Simulation summary

formula & space group & lab value & functional & result \\
\hline
intermetallic KNaBi2 & P4/mmm & - & r2SCAN+rVV10 & atomic volume 30.8 Å^3/atom \\
potassium lithium oxide (KLiO) & P4/nmm & - & hybrid DFT (HSE06) & atomic volume 13.2 Å^3/atom \\
intermetallic TmHg2Zn & Fm-3m & - & DFT (r2SCAN) & E_f -0.34 eV per atom \\
BaSeS3 & R3m & - & DFT (r2SCAN) & E_f -0.96 eV per atom \\
TiAuCd3 & P4/nmm & - & r2SCAN+rVV10 & net magnetization 0.00 μB per atom \\
PbO & Ibam & - & DFT (r2SCAN) & ε_inf 5.59; lowest optical phonon frequency 49 cm-1; top of the phonon spectrum at Γ with the LO–TO correction applied 535 cm-1 \\
NaGeTe & P4/nmm & - & DFT (r2SCAN) & calculated VBM–CBM gap 0.00 eV \\
alpha-AgSbS2 & C2/c & AgSbS2 (phase not stated): formation enthalpy = -103 kJ/mol (298 K, EMF) & hybrid DFT (HSE06) & E_f -0.25 eV per atom \\
mercury niobium oxide (HgNbO3) & P-31m & - & r2SCAN+D4 & E_f -2.11 eV per atom \\
sodium copper phosphide (NaCu2P2) & I4/mmm & - & r2SCAN+rVV10 & net magnetization 0.00 μB per atom \\
intermetallic Zr3Ru & P4/mmm & - & DFT (PBE) & current spin polarization P (majority minus minority) 0.0 % \\
intermetallic Li4PdPt3 & P-6m2 & - & optB86b-vdW & net magnetization 0.00 μB per atom \\